Computed values

Formula, Space group, System, Functional, Remark, Result
rock-salt lead(II) telluride, -, +0.75% uniaxial deformation along [110], N12, -, strain energy 0.240 meV per atom; longitudinal stress in uniaxial tension (+) or compression (−) 0.342 GPa
Lu₂InSn₃O₆, "C2/m, no. 12", (010)-plane biaxial strain: -3%, N12, doubtful, strain energy 22.04 meV per atom
Bi2O2Te, I4/mmm, +1.6% biaxial strain in the (110) plane, HSE06, -, strain energy 4.912 meV per atom; mean biaxial stress (tension positive) 2.360 GPa
Rb2HfCl2I4, C2/m, +1% uniaxial strain along [100], r2SCAN, -, strain energy 0.251 meV per atom; longitudinal stress in uniaxial tension (+) or compression (−) 0.202 GPa